Simulation summary

B4SeZr3 [R-3m, No. 166]
functional: r2SCAN
density: 6.56 g/cm³
cohesive energy: 6.61 eV/atom
states at Fermi level: 0.204 per eV per atom

CS2TaV [Pnma, No. 62]
functional: r2SCAN
remark: the magnetic order is undecided
largest atomic moment: 0.21 μB
magnetisation: 0.00 T
size of the spin polarisation at Fermi level: 0.00 %
lead of parallel spins over the best other order: -1 meV per magnetic atom

BLuN2(001) slab [P2_1, No. 4]
functional: r2SCAN
surface energy: 1.66 J/m2

perovskite CdO3V
functional: derived from displacements and Berry phases for the dielectric response (r2SCAN+U)
mean frequency of the polar vibrations: 115 cm⁻¹

I4Te3V2 [P-3m1, No. 164]
functional: r2SCAN+D4
remark: the magnetic order is undecided
net magnetic moment: 0.67 μB/atom

MgSb2Te4 [R-3m], temperature: 300, bands: hse06, carriers: electrons, doping: 19
functional: strained cells' levels (r2SCAN, without spin-orbit coupling)
electrons' deformation potential: 2.2 eV

Mg2RhSb [F-43m, No. 216]
functional: r2SCAN
density: 6.35 g/cm³
energy above competing phases: 291 meV/atom
cohesive energy: 3.13 eV/atom
states at Fermi level: 0.20 per eV per atom

AuP3Si2 [Cmc2_1, No. 36], start: r²SCAN
functional: G0W0 from r2SCAN
least direct gap by G0W0 from r2SCAN: 1.73 eV
excess of the least direct gap over the band gap by G0W0 from r2SCAN: 0.29 eV

BeLiP [P6_3mc, No. 186]
functional: r2SCAN+rVV10
formation energy: -0.62 eV/atom

KNbSe2 [P63/mmc]
functional: G0W0 from r2SCAN, with spin-orbit coupling where it matters, averaged at 300 K, over all directions
mean electron mass by G0W0: 0.85 mₑ

O24VZr11 [P1, No. 1]
functional: r2SCAN+U
remark: the magnetic order is undecided
largest atomic moment: 0.76 μB
magnetisation: 0.03 T
lead of parallel spins over the best other order: 0.0 meV per magnetic atom

BiTe2Zr3 [P-62m, No. 189], spin-orbit: if heavy
functional: the Boltzmann equation for a metal (r2SCAN, scaled by Ziman's formula, with PBEsol's spin-orbit correction)
phonon-limited resistivity at 77 K by Ziman's formula in r2SCAN, with any correction for spin-orbit coupling: 11.06 μΩ cm

CF20In5N2O4Ta5 [Cm, No. 8]
functional: HSE06
volume: 21.3 Å³/atom

YMg3As3 [R-3]
functional: r2SCAN
calculated band gap: 1.22 eV

CoSiV [P-62m, No. 189]
functional: r2SCAN
shear modulus: 123 GPa
Young's modulus: 305 GPa

Rh3Se4 [C2/m, No. 12]
functional: optB86b-vdW
volume: 18.4 Å³/atom

Bi2K3O12V3 [C2/c, No. 15], temperature: 300
functional: Boltzmann equation in r2SCAN
mean lattice thermal conductivity in r2SCAN at 300 K: 1.01 W/(m K)
lattice thermal conductivity in its worst direction at 300 K by the Boltzmann equation in r2SCAN: 0.85 W/(m K)
ratio of the best direction's lattice thermal conductivity to the worst's at 300 K by the Boltzmann equation in r2SCAN: 1.48
mean width of the phonons, as a share of their frequency, at 300 K by the Boltzmann equation in r2SCAN: 4.93 %
share of the lattice thermal conductivity that is tunnelling between modes at 300 K by the Boltzmann equation in r2SCAN: 44.07 %

AlFeN4Pr2 [P2_1/m, No. 11]
functional: r2SCAN
formation energy: -1.16 eV/atom

Bi3Ir6Pb2S2 [R-3m, No. 166]
functional: r2SCAN
net magnetic moment: 0.00 μB/atom

Ba13GeO14 [P21/m]
functional: r2SCAN
density: 5.83 g/cm³
energy above competing phases: 48 meV/atom
cohesive energy: 5.17 eV/atom

Ag2Ba3KLi2Po2Te6 [Cmm2, No. 35]
functional: r2SCAN+rVV10
bulk modulus: 35 GPa

BiS3Sb [Pnma, No. 62]
functional: HSE06+D3
formation energy: -0.37 eV/atom

ordered Sc0.5Al9.5N9 [P3m1, No. 156]
functional: r2SCAN, from the optical spectrum
plasma energy of the free electrons: 2.42 eV

Rb2BaFeCrO8 [R3m]
functional: r2SCAN+U
formation energy: -1.93 eV/atom